## monoclinic ZrSnN2Cl2 (C2/m), 2D sheet, 2-layer
DFT-PBE results
VBM depth below vacuum: 7.03 eV

## Ir6Pt (Immm)
DFT-PBEsol results
DOS near E_F (about ±0.4 eV): 1.003 states/eV per atom

## orthorhombic Hf2NiCu (Amm2), (010) facet, 4.8-Å-thick slab
CHGNet 0.3.0 (machine-learned potential) results
surface formation energy: 1.45 J/m²

## orthorhombic Ta2NbSi6 (C222), (001) facet, 19.7-Å-thick slab
DFT-PBE results
DOS near E_F (about ±0.2 eV): 0.568 states/eV per atom

## orthorhombic CrGaS2Br2 (Pmm2)
DFT (LDA) results
max. atomic spin moment m_s: 3.099 Bohr magnetons

## FeB-type HfSi (Pnma), (001) surface, 10.5 Å film
revPBE results
theoretical electronic band gap: 0.00 eV

## trigonal Ir2Si3 (P-3m1)
DFT-PBE results
DOS near E_F (about ±0.4 eV): 0.242 states/eV per atom

## tetragonal TiCo2InN (P4/mmm)
DFT (LDA) results
DOS near E_F (about ±0.4 eV): 0.959 states/eV per atom
spin polarization near E_F: -17.57 %
max. atomic spin moment m_s: 0.883 Bohr magnetons